Simulation summary

Q: What does PBE0-D3(BJ) give for the gas-phase reaction Sb(NMe2)3 → Sb(NMe2)2 + NMe2 (remark: not checked against measurements)?
A: The BDE_298 is 219.1 kJ mol⁻¹ and the entropy change of the reaction at 298 K and 1 bar is 205 J/(mol K).

Task: estimate the ωB97M-V//PBE0-D3(BJ) result for the gas-phase reaction Li(C5Me5) → Li + C5Me5 (remark: not checked against measurements).
Answer: BDE_298 311.0 kJ mol⁻¹, reaction Gibbs free energy at 298 K and 1 bar 264 kJ mol⁻¹, reaction Gibbs free energy at 500 K and 1 bar 233 kJ mol⁻¹ and reaction Gibbs free energy at 700 K and 1 bar 203 kJ mol⁻¹

Task: estimate the ωB97M-V//PBE0-D3(BJ) result for the gas-phase reaction NHCl2 → NCl2 + H (remark: not checked against measurements).
Answer: BDE_298 335.8 kJ mol⁻¹, reaction Gibbs free energy at 298 K and 1 bar 303 kJ mol⁻¹, reaction Gibbs free energy at 500 K and 1 bar 279 kJ mol⁻¹ and reaction Gibbs free energy at 700 K and 1 bar 255 kJ mol⁻¹

Q: What does r²SCAN-D4//PBE0-D3(BJ) give for the gas-phase reaction Ti(CF3)(OMe)3 → Ti(CF3)(OMe)2 + OMe (remark: not checked against measurements; a species has a lower, rearranged form)?
A: The BDE_298 is 405.0 kJ mol⁻¹.

Q: What does r²SCAN-D4//PBE0-D3(BJ) give for the gas-phase reaction AlCl2(dmae) → AlCl2 + dmae (dmae: 2-dimethylaminoethoxo) (remark: not checked against measurements)?
A: The BDE_298 is 546.9 kJ mol⁻¹.

Task: estimate the ωB97M-V//PBE0-D3(BJ) result for the gas-phase reaction Si(nPr)F3 → SiF3 + nPr.
Answer: BDE_298 417.6 kJ mol⁻¹, reaction Gibbs free energy at 298 K and 1 bar 361 kJ mol⁻¹, reaction Gibbs free energy at 500 K and 1 bar 321 kJ mol⁻¹ and reaction Gibbs free energy at 700 K and 1 bar 281 kJ mol⁻¹

Task: estimate the PBE0-D3(BJ) result for the gas-phase reaction Cu(hfac)(C2Me2) → Cu(hfac) + butyne (C2Me2: 2-butyne, butyne: 2-butyne, hfac: hexafluoroacetylacetonato) (remark: this method missed its lab check).
Answer: BDE_298 172.8 kJ mol⁻¹ and entropy change of the reaction at 298 K and 1 bar 165 J/(mol K)

Task: estimate the CCSD(T)//PBE0-D3(BJ) result for the gas-phase reaction Ti(NMe2)3(OtBu) → Ti(NMe2)2(OtBu) + NMe2 (remark: not checked against measurements).
Answer: BDE_298 340.5 kJ mol⁻¹